First-principles data

Within HSE06, ordered MgSe0.5Te0.5 in Pmc21 (Pm order with 67% unlike pairs) (remark: doubtful: a label or description may not fit the structure that was computed) is found to have a theoretical band gap of 3.10 eV.
Ir2MnHf in Fm-3m was studied in PBEsol+SOC, where its theoretical band gap equals 0.00 eV.
Within HSE06, ordered In0.5Ga0.5P0.25Sb0.75 in P3m1 (on the lattice of In2Ga2AsSb3) is found to have a theoretical band gap of 0.00 eV.
CoMo2 in I4/mcm (-2.25% uniaxial strain along [110]) was studied in BLYP, where its theoretical band gap equals 0.00 eV.
BiScO3 in Cc was studied in MVS, where its theoretical band gap equals 3.23 eV.
Within AM05, NbHfF6 in I4/mmm is found to have a theoretical band gap of 0.00 eV.
W7Nb in P4/mmm (at 8 GPa) was studied in HISS+SOC, where its theoretical band gap equals 0.00 eV.
Within HSE06, PtIrMnTi in Pmmm is found to have a theoretical band gap of 0.00 eV.